Simulation summary

wurtzite-derived ZnSiN2 by PBE0-1/3 -> calculated largest energy gap near the Fermi level 6.370 eV, calculated energy separation between the highest filled and lowest empty states 6.370 eV
WZ GaAs, gallium-site calcium, 1 of 18 replaced by DFT-PBEsol -> calculated largest energy gap near the Fermi level 0.302 eV, calculated energy separation between the highest filled and lowest empty states 0.000 eV [experiment: undoped GaAs (cubic (Td)): band gap = 1.5 eV (single crystal, direct)]
ordered Ga0.5Al0.5BAs2 in Amm2, No. 38, aluminum-site indium, 1 of 4 replaced by DD-r2SCANH -> calculated largest energy gap near the Fermi level 1.185 eV, calculated energy separation between the highest filled and lowest empty states 1.185 eV
CaGe2O5 in P-1, Pt substituting for Ca, 1 in 4 by GW (G0W0@HSE06) -> calculated largest energy gap near the Fermi level 3.655 eV, calculated energy separation between the highest filled and lowest empty states 3.655 eV
ordered PbS0.75Se0.25 in R-3m, No. 166, lead-site tin (next to 6 S), 1 of 16 replaced by DFT-HSE06 -> calculated largest energy gap near the Fermi level 0.560 eV, calculated energy separation between the highest filled and lowest empty states 0.560 eV
CaB2S4 in Cc, No. 9, neutral boron monovacancy (3-fold site), 42-atom simulation cell by r2SCAN+D4 -> calculated largest energy gap near the Fermi level 1.366 eV, calculated energy separation between the highest filled and lowest empty states 0.689 eV
potassium barium antimonide KBaSb in P31m, No. 157, neutral barium self-interstitial, 27-atom simulation cell by DD-r2SCANH (remark: doubtful: a hybrid seldom loses a moment, so this one has probably kept a false state from its start) -> calculated largest energy gap near the Fermi level 0.841 eV, total magnetization of the cell 0.000 μ_B, largest single-site spin moment (m_max) 0.026 μ_B
hafnium zirconium sulfide HfZr2S6, hafnium-site tantalum in a sheet, 1 of 4 replaced by HSE12s -> calculated largest energy gap near the Fermi level 1.546 eV
ordered CaSn0.75Ge0.25N2 in R-3m, No. 166 by MS-B86bl -> calculated largest energy gap near the Fermi level 1.693 eV, calculated energy separation between the highest filled and lowest empty states 1.693 eV
cesium indium bromide CsInBr3 in R-3, No. 148, indium-site germanium (site 1 of 2), 1 of 6 replaced by HISS (remark: doubtful) -> calculated largest energy gap near the Fermi level 0.757 eV, total magnetization of the cell 1 μ_B
sodium mercury selenide Na2HgSe2 in I4/mmm, No. 139 by DFT-HSE06 -> calculated largest energy gap near the Fermi level 1.984 eV, calculated energy separation between the highest filled and lowest empty states 1.984 eV
Zn6Se5Te in P31m, No. 157 by r2SCANh -> calculated largest energy gap near the Fermi level 2.413 eV, calculated energy separation between the highest filled and lowest empty states 2.413 eV
In3N2P in Cc, No. 9, neutral interstitial oxygen atom, 36-atom simulation cell by DFT-HSE06 -> calculated largest energy gap near the Fermi level 0.394 eV, calculated energy separation between the highest filled and lowest empty states 0.394 eV
pyrite PtN2 by DD-r2SCANH -> calculated largest energy gap near the Fermi level 1.883 eV, calculated energy separation between the highest filled and lowest empty states 1.883 eV
Cs3MnO3 in P1 by DFT-HSE06 -> calculated largest energy gap near the Fermi level 3.006 eV, calculated energy separation between the highest filled and lowest empty states 3.006 eV, largest single-site spin moment (m_max) 3.294 μ_B
ordered Na0.5Li0.5BeP in P-3m1, No. 164, beryllium-site gold, 1 of 8 replaced by rVV10 -> calculated largest energy gap near the Fermi level 0.677 eV, calculated energy separation between the highest filled and lowest empty states 0.000 eV
α-B by PBE0 -> calculated largest energy gap near the Fermi level 2.770 eV, calculated energy separation between the highest filled and lowest empty states 2.770 eV [experiment: B (phase not stated): band gap = 1.5 eV (0 K)]
CaYAuSeTe2 in Cmcm, Mg substituting for Au, 1 in 6 by DFT-HSE06 -> calculated largest energy gap near the Fermi level 1.419 eV, calculated energy separation between the highest filled and lowest empty states 0.000 eV
BiSF in Pnma, No. 62, neutral fluorine self-interstitial, 24-atom simulation cell by DFT (LDA) -> calculated largest energy gap near the Fermi level 0.977 eV, calculated energy separation between the highest filled and lowest empty states 0.221 eV
Zn3Ga2Ge3N8 in P-4, No. 81, nitrogen-site phosphorus (next to 1 Ga, 2 Ge and 1 Zn), 1 of 16 replaced by DSH -> calculated largest energy gap near the Fermi level 2.471 eV, calculated energy separation between the highest filled and lowest empty states 2.471 eV
NaBaHgBi intermetallic in F-43m, No. 216 by B1WC -> calculated largest energy gap near the Fermi level 1.263 eV, calculated energy separation between the highest filled and lowest empty states 1.263 eV
IrAsTe in P213, No. 198, neutral iridium antisite on the tellurium site, 48-atom simulation cell by BEEF-vdW -> calculated largest energy gap near the Fermi level 0.780 eV, calculated energy separation between the highest filled and lowest empty states 0.000 eV
YRhF6 in R-3 by DFT-HSE06 (remark: doubtful: it relaxed to a cell whose proportions differ from the given one's by over 8%) -> calculated largest energy gap near the Fermi level 4.431 eV, calculated energy separation between the highest filled and lowest empty states 4.431 eV
Cs4Cu2SbBi in Amm2 by PBEsol+U -> calculated largest energy gap near the Fermi level 0.952 eV, calculated energy separation between the highest filled and lowest empty states 0.952 eV